DFT results

Task: estimate the DFT-LDA result for a (001)-oriented lanthanum orthovanadate surface (I41/a) (11.9 Å thick film).
Answer: ionization potential (IP) 7.04 eV